r2SCAN+rVV10 predicts that BaKNpS4 (space group I4mm) has a hole effective mass in the ab plane of 2.9 m_e and a c-axis hole mass mh,c of 20 m_e.
DFT (r2SCAN) predicts that Li6O6Os (space group R-3) has a hole effective mass in the ab plane of 6.2 m_e and a c-axis hole mass mh,c of 7.8 m_e.
r2SCAN+U predicts that NbO6PaV (space group P-31c) has a hole effective mass in the ab plane of 22 m_e.
DFT (r2SCAN) predicts that Na2MnTi2Se6 (space group C2/m) has a hole effective mass along [010] of 0.27 m_e, a m*h,a of 0.59 m_e and a hole effective mass perpendicular to the ab plane of 20 m_e.
r2SCAN+U predicts that Y2MnGe4O12 (space group Cmme) has a c-axis hole mass mh,c of 17 m_e and a m*h,a of 28 m_e.
DFT (r2SCAN) predicts that BiO6SbTi (space group P-31c) has a hole effective mass in the ab plane of 0.70 m_e and a c-axis hole mass mh,c of 0.53 m_e.
r2SCAN+rVV10 gives AcIO (space group P4/nmm) a hole effective mass in the ab plane of 1.6 m_e and a c-axis hole mass mh,c of 1.4 m_e.
r2SCAN+rVV10 gives K2Sc2SnSe6 (space group C2/m) a hole effective mass along [010] of 0.51 m_e, a m*h,a of 0.75 m_e and a hole effective mass perpendicular to the ab plane of 20 m_e.